Simulation summary

Formula & System & Method & Remark & Vertical position with respect to the top non-H surface atom prior to adsorption [angstrom] \\
\hline
amorphous HfO2 with 6.7 F per nm² & Cl atom (bonded to B, and to Hf of the surface; Cl-B 1.87 Å, Cl-surface Hf 3.00 Å) of intact adsorbed BCl3, coverage 0.84 per nm² & r2SCAN+rVV10 & one small patch, and a learned potential made the glass; the surface is metastable, as it has a lower form & -0.9 \\